{"compound": "low-density a-InGaZnO4 model with ρ = 5.53 g·cm⁻³", "system": "In atom (bonded to 5 O at 2.07 to 2.16 Å), quenched structure 4, no defects", "method": "LAK on r²SCAN geometries", "remark": "such values missed their lab check, which had only other elements; a learned potential made the glass", "¹¹⁵In NQCC (C_Q) [MHz]": 256}